Relaxed structures from a DFT study of Ca on Ga's site next to Mn on Ga's site in GaN (P63mc)

They can include metastable forms and reference structures, such as a clean host or a free molecule. Learned potentials proposed many of the starting structures, and made any amorphous part.

A periodic cell (CaGa76MnN78, charge -1, net moment 4 μB), relaxed in HSE06:
156
Lattice="11.1438 -2.7574 5.1846 -1.592 -8.2721 10.3692 6.3679 -5.5148 -10.3692" pbc="T T T"
N 7.963 -6.428 -8.372
Ga 6.33 -7.368 -7.788
N 6.146 -7.473 -5.905
N 9.775 -7.476 -5.905
N 12.801 -7.355 -5.828
N 4.774 -4.595 -5.827
Ga 6.322 -9.212 -5.199
Ga 4.726 -6.452 -5.198
Ga 11.195 -6.454 -5.198
Ca 7.962 -6.421 -5.187
N 15.899 -9.18 -3.257
N 6.318 -3.639 -3.253
N 6.36 -9.185 -3.232
N 9.553 -9.187 -3.231
N 12.73 -9.187 -3.237
N 4.767 -6.433 -3.23
N 11.15 -6.434 -3.229
N 3.168 -3.672 -3.232
N 7.96 -6.425 -2.91
Ga 4.772 -10.111 -2.6
Ga 7.956 -10.095 -2.598
Ga 11.143 -10.111 -2.597
Ga 14.322 -10.105 -2.594
Ga 15.925 -7.353 -2.595
Ga 12.742 -7.349 -2.595
Ga 4.776 -4.586 -2.609
Ga 6.336 -7.362 -2.53
Ga 9.582 -7.363 -2.53
Mn 7.957 -4.606 -2.512
N 6.376 -12.868 -0.636
N 4.771 -10.112 -0.647
N 7.955 -10.104 -0.642
N 11.129 -10.119 -0.642
N 14.265 -10.114 -0.643
N 3.179 -7.351 -0.64
N 6.335 -7.377 -0.584
N 9.581 -7.374 -0.583
N 12.737 -7.351 -0.638
N 4.774 -4.602 -0.646
N 7.953 -4.621 -0.585
N 11.147 -4.6 -0.641
N 3.182 -1.836 -0.635
Ga 11.145 -11.954 -0.003
Ga 14.319 -11.952 -0.01
Ga 4.778 -11.948 -0.012
Ga 7.969 -11.943 -0.011
Ga 3.185 -9.187 -0.003
Ga 6.358 -9.21 0.018
Ga 9.55 -9.208 0.017
Ga 12.707 -9.189 -0.001
Ga 7.956 -6.47 -0.004
Ga 4.762 -6.433 0.016
Ga 11.156 -6.43 0.016
Ga 14.332 -6.434 -0.002
Ga 3.185 -3.682 -0.012
Ga 6.351 -3.677 0.001
Ga 9.56 -3.688 0.001
Ga 1.598 -0.914 0.031
N 9.575 -14.697 1.925
N 4.76 -11.935 1.928
N 7.983 -11.936 1.928
N 14.326 -11.946 1.948
N 3.184 -9.183 1.949
N 3.187 -3.696 1.93
N 11.15 -11.948 1.951
N 6.369 -9.202 1.965
N 9.557 -9.194 1.963
N 12.727 -9.19 1.954
N 1.592 -6.431 1.955
N 4.773 -6.437 1.965
N 7.958 -6.445 1.959
N 11.146 -6.426 1.966
N 6.366 -3.677 1.953
N 9.553 -3.681 1.955
Ga 9.554 -12.87 2.587
Ga 12.738 -12.87 2.587
Ga 6.371 -12.814 2.583
Ga 4.77 -10.107 2.597
Ga 7.966 -10.11 2.601
Ga 11.144 -10.114 2.599
Ga 14.321 -10.107 2.589
Ga 6.367 -7.36 2.594
Ga 9.553 -7.353 2.591
Ga 12.733 -7.353 2.591
Ga 3.179 -7.349 2.597
Ga 1.592 -4.588 2.589
Ga 4.775 -4.599 2.599
Ga 7.958 -4.605 2.583
Ga 11.149 -4.59 2.601
Ga 3.227 -1.858 2.58
Ga 6.376 -1.836 2.592
N 14.344 -15.625 4.531
N 9.56 -12.869 4.54
N 12.743 -12.865 4.541
N 6.37 -12.597 4.463
N 1.588 -10.108 4.546
N 7.993 -10.052 4.542
N 4.746 -10.046 4.541
N 6.379 -7.355 4.546
N 12.738 -7.356 4.539
N 3.171 -7.335 4.549
N 9.564 -7.336 4.541
N 1.588 -4.585 4.547
N 4.809 -4.64 4.546
N 7.968 -4.599 4.536
N 11.15 -10.109 4.55
N 11.155 -4.585 4.553
Ga 12.766 -14.702 5.185
Ga 11.146 -11.951 5.184
Ga 4.766 -11.886 5.174
Ga 7.976 -11.89 5.175
Ga 3.165 -9.167 5.189
Ga 6.373 -9.191 5.176
Ga 9.57 -9.166 5.188
Ga 12.736 -9.189 5.187
Ga 4.787 -6.453 5.183
Ga 1.583 -6.419 5.183
Ga 7.966 -6.432 5.181
Ga 11.152 -6.429 5.176
Ga 3.226 -3.7 5.171
Ga 6.377 -3.678 5.175
Ga 9.55 -3.672 5.172
N 12.742 -14.701 7.138
N 8.009 -11.918 7.116
N 11.16 -11.947 7.137
N 3.168 -9.171 7.142
N 6.369 -9.188 7.133
N 9.561 -9.178 7.14
N 1.585 -6.421 7.138
N 4.778 -6.435 7.137
N 7.961 -6.43 7.137
N 11.146 -6.446 7.116
Ga 9.554 -12.86 7.762
Ga 12.742 -12.865 7.776
Ga 1.588 -10.107 7.778
Ga 4.767 -10.103 7.761
Ga 7.967 -10.11 7.763
Ga 11.144 -10.109 7.773
Ga 0.002 -7.352 7.778
Ga 6.37 -7.354 7.772
Ga 3.18 -7.34 7.771
Ga 9.555 -7.348 7.779
N 4.775 -10.115 9.72
N 7.951 -10.13 9.725
N 11.142 -10.114 9.73
N 6.361 -7.362 9.726
N 9.518 -7.4 9.73
N 3.187 -7.35 9.719
Ga 11.143 -11.95 10.366
Ga 3.19 -9.187 10.354
Ga 6.366 -9.2 10.359
Ga 9.539 -9.215 10.366
N 11.142 -11.944 12.321
N 6.375 -9.192 12.312
N 9.553 -9.196 12.321
Ga 7.96 -10.112 12.954

A periodic cell (CaGa76MnN78, charge -2, net moment 5 μB), relaxed in HSE06:
156
Lattice="11.1438 -2.7574 5.1846 -1.592 -8.2721 10.3692 6.3679 -5.5148 -10.3692" pbc="T T T"
N 7.961 -6.459 -8.394
Ga 6.364 -7.351 -7.782
N 9.536 -7.363 -5.821
N 12.665 -7.362 -5.828
N 6.361 -7.349 -5.825
N 4.757 -4.613 -5.791
Ga 6.382 -9.189 -5.195
Ga 4.772 -6.442 -5.174
Ga 7.954 -6.44 -5.181
Ga 11.113 -6.435 -5.182
N 6.396 -9.179 -3.258
N 9.573 -9.168 -3.228
N 12.74 -9.19 -3.236
N 15.915 -9.197 -3.237
N 4.783 -6.448 -3.222
N 7.967 -6.432 -3.227
N 11.145 -6.428 -3.231
N 3.199 -3.704 -3.224
N 6.374 -3.681 -3.244
Ga 4.765 -10.051 -2.619
Ga 7.976 -10.117 -2.597
Ga 11.149 -10.113 -2.598
Ga 14.331 -10.111 -2.6
Ga 6.38 -7.36 -2.587
Ga 12.737 -7.351 -2.595
Ga 15.919 -7.357 -2.567
Ga 9.558 -7.346 -2.587
Ga 4.79 -4.606 -2.598
Ga 7.964 -4.592 -2.604
N 4.78 -9.822 -0.735
N 7.972 -4.582 -0.65
N 11.146 -4.601 -0.661
N 6.613 -13.007 -0.623
N 7.973 -10.111 -0.634
N 11.155 -10.106 -0.64
N 14.326 -10.106 -0.648
N 3.153 -7.293 -0.637
N 6.408 -7.305 -0.638
N 9.563 -7.349 -0.635
N 12.736 -7.348 -0.64
N 4.797 -4.61 -0.643
N 3.224 -1.901 -0.638
Ca 4.776 -11.951 -0.091
Ga 8.016 -11.98 0.004
Ga 11.182 -11.947 0.003
Ga 14.338 -11.943 -0.009
Ga 9.555 -9.194 -0.003
Ga 12.739 -9.184 -0.002
Ga 3.184 -9.139 -0.018
Ga 6.384 -9.149 -0.015
Ga 4.787 -6.441 -0.011
Ga 7.982 -6.411 0.001
Ga 11.149 -6.428 0.005
Ga 14.328 -6.432 0.012
Ga 3.203 -3.705 -0.004
Ga 6.377 -3.677 -0.006
Ga 1.642 -0.949 0.001
N 9.535 -14.708 1.948
N 14.295 -11.907 1.926
N 3.187 -9.189 1.944
N 4.78 -6.441 1.947
N 9.548 -3.7 1.924
N 7.981 -11.947 1.979
N 11.149 -11.943 1.958
N 6.371 -9.193 1.953
N 9.55 -9.196 1.954
N 12.728 -9.179 1.95
N 11.129 -6.455 1.955
N 1.587 -6.433 1.956
N 7.96 -6.438 1.954
N 3.193 -3.691 1.951
N 6.367 -3.682 1.952
N 4.775 -11.953 2.168
Ga 6.375 -12.876 2.601
Ga 9.559 -12.87 2.594
Ga 12.743 -12.869 2.583
Ga 4.778 -10.114 2.619
Ga 7.958 -10.117 2.591
Ga 11.144 -10.108 2.589
Ga 14.318 -10.096 2.598
Ga 3.186 -7.358 2.583
Ga 6.37 -7.362 2.589
Ga 9.548 -7.362 2.592
Ga 12.733 -7.344 2.591
Ga 1.595 -4.593 2.585
Ga 4.78 -4.606 2.591
Ga 7.964 -4.599 2.593
Ga 11.151 -4.598 2.585
Ga 3.179 -1.849 2.594
Ga 6.347 -1.839 2.589
N 14.074 -15.768 4.446
N 12.74 -12.87 4.543
N 1.608 -10.119 4.527
N 11.14 -10.11 4.545
N 3.192 -7.36 4.527
N 6.363 -7.371 4.543
N 9.551 -7.363 4.547
N 12.727 -7.342 4.547
N 7.924 -4.652 4.543
N 1.598 -4.587 4.524
N 4.769 -4.608 4.544
N 11.141 -4.595 4.547
N 6.39 -12.881 4.574
N 9.558 -12.869 4.553
N 4.776 -10.094 4.58
N 7.96 -10.11 4.551
Ga 12.683 -14.733 5.166
Ga 4.778 -11.955 5.152
Ga 11.153 -11.951 5.182
Ga 7.966 -11.95 5.186
Ga 3.179 -9.187 5.193
Ga 6.367 -9.198 5.195
Ga 9.551 -9.197 5.186
Ga 12.716 -9.169 5.189
Ga 7.95 -6.462 5.184
Ga 1.612 -6.425 5.185
Ga 4.775 -6.444 5.185
Ga 11.138 -6.422 5.179
Ga 3.183 -3.682 5.19
Ga 6.361 -3.684 5.175
Ga 9.511 -3.706 5.165
N 12.73 -14.711 7.132
N 7.969 -11.944 7.138
N 11.152 -11.944 7.136
N 3.185 -9.191 7.144
N 6.377 -9.195 7.146
N 9.558 -9.194 7.139
N 1.723 -6.366 7.082
N 4.813 -6.435 7.133
N 7.973 -6.441 7.137
N 11.145 -6.436 7.133
Mn 0.029 -7.367 7.749
Ga 9.56 -12.865 7.769
Ga 12.748 -12.874 7.763
Ga 1.587 -10.123 7.78
Ga 4.773 -10.116 7.767
Ga 7.968 -10.11 7.783
Ga 11.145 -10.111 7.795
Ga 6.383 -7.355 7.776
Ga 9.562 -7.356 7.779
Ga 3.198 -7.342 7.779
N 4.782 -10.119 9.719
N 7.965 -10.108 9.727
N 11.144 -10.108 9.745
N 3.266 -7.356 9.732
N 6.395 -7.353 9.721
N 9.563 -7.347 9.725
Ga 11.152 -11.968 10.369
Ga 7.973 -11.947 10.355
Ga 3.186 -9.193 10.355
Ga 6.365 -9.191 10.355
Ga 9.545 -9.181 10.413
N 11.149 -12.092 12.266
N 6.311 -9.18 12.292
N 9.432 -9.121 12.334
Ga 7.899 -10.123 12.931
